Calculated properties

| formula | case | functional | remark | ΔE_rxn (separated reactants → adsorbed products) [eV] |
|---|---|---|---|---|
| a-HfO2 with a surface OH coverage of 6.7 per nm² | reaction Hf(NMe2)4 → HfC8H24N4(H)* (in which the surface's O-H bond parts, with what it took from the surface in brackets; Hf(NMe2)4 = tetrakis(dimethylamido)hafnium) at a full inhibitor layer of phenylphosphonic acid (bound by PhPO3H2 + OH* → PC6H5O3* + H* + H2O; 3.3 per nm²), less one molecule per cell,, lateral cell area: 1.19 nm² | HSE06-D3(BJ)//r2SCAN+rVV10 | not checked against measurements; one patch of a glass that a learned potential made | -1.22 |